Computed values

Crystal	System	Method	Work function [eV]
Zn5Cu4Pd	(110) film, ~8 Å thick, outermost Zn replaced by Cd	SG4	4.3